Calculated properties

1. Mg3Te2Se in Cc: r²SCAN+rVV10 mean force-constant self-term for Mg 86 N/m, mean force-constant self-term for Te 97 N/m, mean force-constant self-term for Se 104 N/m